First-principles data

## Tl2LaPuS4 (space group P2/m)
r²SCAN+rVV10 results
average net Bader charge per Tl atom: 0.59 e
average net Bader charge per La atom: 1.90 e
average net Bader charge per Pu atom: 1.82 e
average net Bader charge per S atom: -1.23 e

## PdZn15 (space group P-6m2)
r²SCAN results
average net Bader charge per Pd atom: -0.67 e
average net Bader charge per Zn atom: 0.04 e

## TlCaI₃ (space group #63)
r²SCAN+rVV10 results
average net Bader charge per Tl atom: 0.63 e
average net Bader charge per Ca atom: 1.52 e
average net Bader charge per I atom: -0.72 e

## MnV2Te6 (space group C2/m)
r²SCAN+rVV10 results
average net Bader charge per Mn atom: 0.82 e
average net Bader charge per V atom: 1.13 e
average net Bader charge per Te atom: -0.51 e